one-shot HSE06 on r2SCAN+rVV10 orbitals and geometries run on m-HfO2 (100) slab in vacuum (P21/c, 6 cation layers), H2O coverage of 3 per 27 Å² on each side (remark: not checked against measurements) finished: relative energy (references: bulk monoclinic P21/c and free H2O, 0 K) = -64.1 meV per cation
LDA on r2SCAN+rVV10 geometries run on slab model of the tetragonal ZrO2 (112) surface (P42/nmc, free-standing, 8 cation layers), indexed in a 3.6 × 3.6 × 5.2 Å basis, double-sided H2O adsorption, 5 per side per 37 Å² cell (remark: not checked against measurements; it may have no barrier to the lower form; only metastable) finished: relative energy (references: bulk monoclinic P21/c and free H2O, 0 K) = -346.3 meV per cation
r2SCAN+rVV10 run on slab model of the tetragonal Hf0.5Zr0.5O2 (101) surface (P42/nmc, free-standing, 5 cation layers), indices based on a 3.6 × 3.6 × 5.2 Å unit cell, layered Hf/Zr ordering, 4 adsorbed H2O per face, 45 Å² surface cell (remark: not checked against measurements; it may have no barrier to the lower form; only metastable) finished: relative energy (references: bulk monoclinic P21/c and free H2O, 0 K) = 13.6 meV per cation, energy relative to the most stable structure found for this film = 19 meV per cation